Crystal  Space group  System  Functional  Average DOS within approximately ±0.2 eV of the Fermi level [states/eV per atom]
monoclinic Au3BiTe4  #12  lattice fixed to that of Ag3BiTe4  DFT (LDA)  0.357